Formula; Space group; Functional; Remark; Highest optical phonon frequency at Γ [1/cm]
Ge1 I2 La1 Y1; R3m, rhombohedral; PBE+D3(BJ); without LO-TO splitting; 200
Al6 Cu1 Pt2; I4/mmm, tetragonal; DFT (PBE); without LO-TO splitting; 302
C2 Hf3 N2 Ti1; P4mm, tetragonal; DFT (PBE); without LO-TO splitting; 613
Ni1 Pt1 Si1; P3m1, trigonal; PET-OMat-S (machine-learned potential); without LO-TO splitting; 364
ordered WGe0.5Si1.5; Amm2, orthorhombic; DFT (PBEsol); without LO-TO splitting; 421
ordered In0.5Ga0.5Se; R3m, rhombohedral; PET-MAD-S 1.6+D3(BJ) (machine-learned potential); without LO-TO splitting; 268
ordered MoSe1.4Te0.6; Cm, monoclinic; PET-OMAD-S+D3(BJ) (machine-learned potential); without LO-TO splitting; 335
Ga5 In1 Te6; Cm, monoclinic; SevenNet-0+D3(BJ) (machine-learned potential); without LO-TO splitting; 236
ordered In0.2Ga0.8P; Imm2, orthorhombic; PET-OMAD-S (machine-learned potential); without LO-TO splitting; 371
In4GaSb5; R3m; MACE-MPA-0 (machine-learned potential); without LO-TO splitting; 189
Cu1 Mn1 Zn2; P4/mmm, tetragonal; DFT (PBE); without LO-TO splitting; 236
Pb3 S1 Se1 Te1; P3m1, trigonal; DFT (PBE); without LO-TO splitting; 181
Fe1 Mn1 Ni2; I-4m2, tetragonal; MEAM (force field); "not the ground state; without LO-TO splitting"; 267
Hf1 N3 Ti1 V1; Imm2, orthorhombic; PET-OMat-S (machine-learned potential); without LO-TO splitting; 602
Mo1 N2 Zr1; P-6m2, hexagonal; DFT (PBEsol); without LO-TO splitting; 572
In4AlAs5; Cm; PET-OMat-S (machine-learned potential); without LO-TO splitting; 321